When Co<sub>2</sub>Ni<sub>7</sub> in P-31m is calculated with r2SCAN, the interband imaginary permittivity ε″ at 0.5 eV is 89, the interband imaginary permittivity ε″ at 0.75 eV is 49, the interband imaginary permittivity ε″ at 1 eV is 32, the interband imaginary permittivity ε″ at 1.25 eV is 28, the interband imaginary permittivity ε″ at 1.5 eV is 26 and the interband imaginary permittivity ε″ at 2 eV is 22.
When TlGaSb2O8 in Cmmm is calculated with r2SCAN, the main component V<sub>zz</sub> of the EFG tensor at Tl is -17.3 ×10²¹ V/m², the asymmetry parameter η of the Tl EFG tensor is 0.51, the main component V<sub>zz</sub> of the EFG tensor at Ga is 8.84 ×10²¹ V/m², the asymmetry parameter η of the Ga EFG tensor is 0.05, the magnitude of C<sub>Q</sub>(Ga) is 36.5 MHz and the position of the highest-frequency peak in the gallium NQR spectrum is 18.3 MHz.
When Cs<sub>2</sub>K<sub>2</sub>HgBi<sub>2</sub> in R-3m is calculated with r2SCAN shifted to the HSE06 gap + spin-orbit coupling, the refractive index extrapolated to infinite wavelength is 2.62, the high-frequency relative permittivity is 6.87, the n at 589 nm is 3.53, the double refraction at long wavelengths is 0.756, the 589 nm birefringence is 1.969 and the absorption threshold for vertical transitions at α = 1 μm⁻¹ is 1.22 eV.
When Sc<sub>5</sub>RuIn<sub>4</sub> in P4/mmm is calculated with r2SCAN, the number of 5p electrons per indium atom in filled states is 2.4 and the occupied In 5p band center relative to the Fermi level is -2.57 eV.
We ran r2SCAN on KBaGdWO<sub>6</sub> in F-43m and found that its Gd spin moment magnitude (with SOC) is 6.81 μB and its total spin moment (SOC included) is 6.97 μB per formula unit.
When RbU(PO<sub>4</sub>)<sub>2</sub> in P-3m1 is calculated with r2SCAN+U, the number of 4p electrons per rubidium atom in filled states is 6.0, the occupied Rb 4p band centre relative to the VBM is -8.17 eV, the number of 6d electrons per uranium atom in filled states is 1.6, the occupied U 6d band centre relative to the VBM is -4.43 eV, the number of 5f electrons per uranium atom in filled states is 2.5 and the occupied U 5f band centre relative to the VBM is -1.54 eV.
We ran r2SCAN on SrAg<sub>5</sub>Al<sub>7</sub> in Imm2 and found that its elastic stiffness constant C<sub>11</sub> is 157 GPa, its elastic stiffness constant C<sub>12</sub> is 57.9 GPa, its elastic stiffness constant C<sub>13</sub> is 49.6 GPa, its elastic stiffness constant C<sub>22</sub> is 168 GPa, its elastic stiffness constant C<sub>23</sub> is 39.5 GPa and its elastic stiffness constant C<sub>33</sub> is 164 GPa.
We ran r2SCAN on Ba<sub>2</sub>Zn<sub>4</sub>InSi<sub>3</sub> in P-4m2 (remark: metallic, and in good metals electrons carry most of the heat) and found that its Pugh ratio (K/G) is 1.63, its v<sub>l</sub> is 4.45 km/s, its transverse speed of sound is 2.58 km/s, its average speed of sound is 2.87 km/s, its Debye temperature T<sub>D</sub> is 306 K and its κ<sub>ph</sub>,min is 0.69 W/mK.
When C26H28N6 in P-1 is calculated with r2SCAN, the bandgap (r2SCAN, SOC not included) is 3.44 eV.
We ran r2SCAN on Ca<sub>2</sub>Br<sub>3</sub>Cl in P-3m1 and found that its bandgap (r2SCAN, SOC not included) is 5.13 eV.
We ran r2SCAN+U on Rb<sub>5</sub>LiNiSi<sub>2</sub>O<sub>8</sub> in C2/c and found that its E above hull is 19 meV/atom and its ρ<sub>calc</sub> is 3.77 g/cc.
When NdRuSi<sub>2</sub> in P2<sub>1</sub>/m is calculated with r2SCAN, the unscreened plasma energy of the conduction electrons is 3.68 eV, the unscreened plasma energy (minimum over polarisation directions) is 2.93 eV, the lowest plasmon energy is 17.02 eV, the solar absorptance of an opaque sample is 52 %, the light transmittance τ<sub>v</sub> of a 10 nm layer is 30 % and the energy width ΔE of the hyperbolic window is 0.00 eV.
We ran r2SCAN on Na<sub>2</sub>PbTcF<sub>8</sub> in P2/m and found that its E<sub>f</sub> is -2.66 eV per atom.
We ran r2SCAN+rVV10 on Rb<sub>3</sub>Tl<sub>3</sub>CaCl<sub>8</sub> in R-3m and found that its occupied Cl 3p band centre relative to the VBM is -1.49 eV.
We ran r2SCAN+rVV10 on BaPt2BiSb in P21/m and found that its Pt–Sb nearest-neighbor distance is 2.65 Å, its Pt–Bi nearest-neighbor distance is 2.81 Å and its Ba–Pt nearest-neighbor distance is 3.28 Å.
We ran r2SCAN on AlZr6N4 in Cmcm and found that its main component V<sub>zz</sub> of the EFG tensor at Al is 1.71 ×10²¹ V/m², its asymmetry parameter η of the Al EFG tensor is 0.02, its magnitude of C<sub>Q</sub>(Al) is 6.08 MHz and its position of the highest-frequency peak in the aluminum NQR spectrum is 1.82 MHz.